gas-phase reaction MoO2Cl2 + CH3OH → MoO2(CH3O)Cl + HCl | ωB97X-D3(BJ) | molar reaction entropy ΔrS at T = 298 K and p = 1 bar -4.1 J/(mol K) | zero-point vibrational energy contribution to the heat of reaction -10.4 kJ mol⁻¹
two-atom system of uncharged O and Ar in free space, lowest state found, E(AB) − E(A) − E(B) | scalar-relativistic PBE0 (remark: not checked against measurements) | interaction energy at a separation of 0.1 Å 10677.1 eV | interaction energy at a separation of 0.125 Å 7501.1 eV | interaction energy at a separation of 0.15 Å 5543.0 eV | interaction energy at a separation of 0.2 Å 3292.6 eV | interaction energy at a separation of 0.25 Å 2080.4 eV | interaction energy at a separation of 0.3 Å 1379.1 eV